First-principles data

1. GaSbPAs (#160): DFT (PBEsol) density of states within about 0.2 eV of the Fermi energy 0.151 states/eV per atom, mean Fermi velocity ⟨vF⟩ 5.032 10⁵ m/s
2. lanthanum titanium ruthenium oxide La3Ti2RuO9 (#123), at p = 16 GPa: DFT-LDA average volume per atom 11 Å3/atom
3. sodium vanadium chromium oxide Na2V2CrO7 (#113): PBE+U net magnetic moment μ 0.3 μB/atom
4. scandium indium nitride Sc5InN6 (#164): DFT (PBEsol) (remark: doubtful: the gap is so narrow that the bands may be inverted) CBM effective mass 0.33 m₀
5. GaAlNAs (P3m1): DFT (PBE) (remark: doubtful) density of states within about 0.2 eV of the Fermi energy 0.143 states/eV per atom
6. K3TeF (Pm-3m), -2.4% biaxial strain in the (001) plane: PBE+D3(BJ) hole conductivity effective mass (directional harmonic mean) 0.640 m₀, strain energy 6.058 meV atom⁻¹, average in-plane stress (σxx + σyy)/2 (tensile > 0) -1.492 GPa
7. cesium cerium oxide CsCeO2 (#123), uniaxial strain ε = +1% along [001]: DFT (PBE) average volume per atom 24 Å3/atom
8. Fe2MnNiB2 (Fmm2): DFT (PBE) E_f -0.3 eV/atom
9. HfV3N4 (P4/mmm): SevenNet-l3i5 (machine-learned potential) shear modulus (VRH average) 56.56 GPa, modulus of elasticity (Hill average) 161.6 GPa, elastic modulus C11 464.9 GPa, elastic modulus C12 388.6 GPa, elastic modulus C13 242.9 GPa, elastic modulus C33 723.7 GPa
10. cubic antiperovskite Na3OCl, under biaxial strain of +2% in the (111) plane, other dimensions fixed: DFT-LDA CBM effective mass 0.35 m₀
11. Sn2SbI (P4/mmm): DFT (PBE) E_f -0.1 eV/atom
12. ordered Sn0.25Si0.25Ge0.5 (#8), uniaxial strain ε = +2% along [100]: GFN1-xTB (tight binding) average volume per atom 25 Å3/atom
13. Ge2Ga2S5 (#164): rev-vdW-DF2 average volume per atom 19 Å3/atom
14. ordered In0.25Al0.75Sb (#38), uniaxial strain ε = +2% along [001]: DFT (PBE) CBM effective mass 0.05 m₀
15. Ni3Ag3Sn2 intermetallic (#38), -3% (001) biaxial strain: DFT (PBEsol) density of states within about 0.2 eV of the Fermi energy 0.572 states/eV per atom, strain energy 10.61 meV atom⁻¹, average in-plane stress (σxx + σyy)/2 (tensile > 0) -3.416 GPa
16. Ca2TiSiO6 (#123): GW (G0W0@PBE) theoretical minimum direct band gap 4.370 eV